V_O near the SiO2/4H-SiC interface, polar (0001) and (000-1) faces, 5.2 Å into the amorphous SiO2 from interface 1, the Si face, (0001), of 4H-SiC against SiO2, total charge 0, reaction: Si-Si + H2 → Si-H + H-Si; r²SCAN (remark: one path at one site in one model; only H's modes are counted; not checked against measurements); zero-point correction to the forward barrier (with hydrogen): 0.046 eV; zero-point correction to the forward barrier (with deuterium): 0.033 eV; zero-point correction to the reverse barrier (with hydrogen): -0.100 eV; zero-point correction to the reverse barrier (with deuterium): -0.071 eV; zero-point correction to the reaction energy (with hydrogen): 0.146 eV; zero-point correction to the reaction energy (with deuterium): 0.103 eV
gas-phase dissociation ZnH(OSiMe3)⁺ → ZnH + OSiMe3⁺ (rearranged); ωB97M-V//ωB97X-D3(BJ) (remark: not checked against measurements); dissociation energy at 0 K: 1.66 eV
TaF4* + NH3* formation from Ta(NH3)F4* on the (10-11) plane of ε-TaN with a terminating N layer; rev-vdW-DF2 (remark: this method puts whole depositions too far uphill); reaction energy (each species adsorbed separately): -0.57 eV
Ti(CH3)2Cp2 adsorbed on Al-terminated Al3Ti(110); rev-vdW-DF2 (remark: some starts fell apart, so it may be short-lived); longest Ti-C bond length within the adsorbate: 2.43 Å; longest C-C bond length within the adsorbate: 1.42 Å
vapor-phase conversion of MoBr4 and AlH(CH3)2 into MoHBr3 and Al(CH3)2Br by exchange of ligands; PBE0-D3(BJ)//ωB97X-D3(BJ) (remark: not checked against measurements); reaction enthalpy at 298 K: -51.2 kJ/mol
clean TiN(100), MoO2Cl2 adsorbed on a full inhibitor layer of 1-hexyne (bound by BuCCH → C6H9* + ½ H2; 5.6 per nm²), less one molecule per cell,, cell footprint 1.78 nm²; optB88-vdW//r²SCAN+rVV10 (remark: not checked against measurements; it binds more strongly between the inhibitors); molecular adsorption energy (negative if bound): -0.78 eV
clean Ru(0001) surface, Si atom (bonded to N and 3 C; one of 2 alike) of intact adsorbed SiMe3(NHSiMe3), at a coverage of 0.99/nm²; r²SCAN+rVV10 (remark: at best metastable, as a reacted form is lower); bond length Si-N: 1.74 Å; shortest bond length Si-C: 1.87 Å; longest bond length Si-C: 1.88 Å; height above the adsorbate-free surface's top heavy atom: 4.0 Å
reaction of Si(OH)3-OPO(OH)2 (phosphosilicate glass model cluster) with H3PO4 in water to break the Si–O bond, 3 additional explicit H₂O, etchant at 1 mol L⁻¹, associative reaction path; ωB97M-V/C-PCM//B3LYP-D4 (remark: this method missed its lab check); Gibbs energy of the reactant complex relative to the separated reactants (25 °C): -1.9 kJ/mol; Gibbs energy of the first transition state relative to the separated reactants (Si-O forms, 25 °C): 11.1 kJ/mol; Gibbs energy of the intermediate relative to the separated reactants (adduct, 25 °C): 9.0 kJ/mol; Gibbs energy of the second transition state relative to the separated reactants (Si-O breaks, 25 °C): 17.9 kJ/mol; Gibbs energy of the product complex relative to the separated reactants (25 °C): 7.8 kJ/mol
the coincidence interface of Mo(110) with Ta-terminated WC-type TaN(0001), matched at 15:14 surface cells, rotated by 0.4°, TaN strained by 1.4% and -0.7%; r²SCAN (remark: an idealized interface); shortest Mo-N distance across the interface: 3.87 Å; shortest Mo-Ta distance across the interface: 2.72 Å
O vacancy near the amorphous HfO2/amorphous In2O3 interface, 6.5 Å into the amorphous In2O3 from interface 1, total charge +1, reaction: H in the O vacancy → the vacancy + H on a nearby anion; r²SCAN (remark: one path at one site in one model; not checked against measurements); forward barrier: 1.69 eV; reverse barrier: 1.30 eV; reaction energy (final less initial state): 0.39 eV
amorphous In-Zn oxide (In:Zn = 1:1), O atom (bonded to 4 Zn; 3.92 Å from the defect) at an O vacancy holding one H (charge +1; as H on metal; the missing O was bonded to 1 In and 3 Zn; nearest metals Zn at 1.7 Å, In at 2.2 Å, Zn at 2.4 Å, Zn at 2.5 Å and In at 3.3 Å); r²SCAN (remark: such values missed their lab check; a learned potential made the glass); quadrupole coupling C_Q of ¹⁷O: 2.09 MHz; field-gradient asymmetry η: 0.37
3-atom nickel nucleus on the clean α-Al2O3(0001) surface, without surface reaction; rev-vdW-DF2 (remark: the same calculation in r2SCAN+rVV10 missed its lab check; the heaped form may be barely stable, or a saddle; the flat form isn't level); energy of the heaped or upright form less the flat-lying form: 0.52 eV